DFT results

Y2Bi2O (C2/m), (20-1) surface by r²SCAN+rVV10 => surface energy 0.64 J/m2
La5Si4(112) slab (P41212) by DFT (r2SCAN) => surface energy 1.00 J/m2
hexagonal iron monogermanide(0001) slab by DFT (r2SCAN) => surface energy 1.13 J/m2
NbMoN2(111) slab (Pmmn) by DFT (r2SCAN) => surface energy 1.63 J/m2
tetragonal BaNi2As2 (I4/mmm), (103) surface, no spin by DFT (r2SCAN) => surface energy 0.59 J/m2
Hg8Cd3CrTe12(111) slab (P1) by r²SCAN+rVV10 => surface energy 0.33 J/m2
MnSc2O4(311) slab (Fd-3m) by r²SCAN+U => surface energy 1.52 J/m2
ThPt2Zn4(210) slab (P42/mnm) by DFT (r2SCAN) => surface energy 1.35 J/m2
Fe7Ga(100) slab (I4/mmm) by DFT (r2SCAN) => surface energy 2.33 J/m2
DyRhBi(11-21) slab (P-62m) by DFT (r2SCAN) => surface energy 0.84 J/m2
Ni2Ga(11-21) slab (P63/mmc), ISPIN = 1 by DFT (r2SCAN) => surface energy 2.03 J/m2
Ti4Mo2Si5 (Ibam), (101) surface by DFT (r2SCAN) => surface energy 2.12 J/m2